trigonal Ta2Sr4O9 (P-3c1) was studied in DFT (r2SCAN), where its V/N equals 15.3 Å^3/atom. Within DFT (r2SCAN), 99Ru Mössbauer spectroscopy of α-ruthenium tetraphosphide (P21/c) is found to have a Ru isomer shift δ (vs. Ru metal) of -0.33 mm/s, a Ru quadrupole interaction eQV_zz of 0.92 mm/s, a Vzz(Ru) of 11.9 ×10²¹ V/m² and an EFG asymmetry parameter η at the Ru site of 0.68.